With MACE-MPA-0 (machine-learned potential), we obtain for TaCrMoC3 in #156 ((0001) biaxial strain, ε_∥ = +2%, ε_⊥ = 0) an energy relative to the unstrained cell of 16.02 meV/atom and a mean in-plane stress, positive in tension of 12.03 GPa.
With SevenNet-0 (machine-learned potential), we obtain for Hf3CoNiSi3 in #38 (-0.8% biaxial strain parallel to (001)) an energy relative to the unstrained cell of 1.004 meV/atom and a mean in-plane stress, positive in tension of -1.310 GPa.